Formula & Symmetry & System & Functional & Remark & Result \\
\hline
zinc-blende SiGe & F-43m & vacancy of Ge, an ordered alloy, charge -3, spin 1/2, about C2v symmetry & PBEsol on HSE06 geometries & a lower, rearranged state exists; the state is in doubt & total net spin on germanium atoms 0.40 electrons; total net spin on silicon atoms 0.60 electrons \\
α-quartz GeO2 & P3121 & N on O's site, charge +1, spin 1, about C1 symmetry & DD-PBE0 on HSE06 geometries & a lower, rearranged state exists & total net spin on germanium atoms -0.01 electrons; total net spin on nitrogen atoms 1.87 electrons; total net spin on oxygen atoms 0.14 electrons \\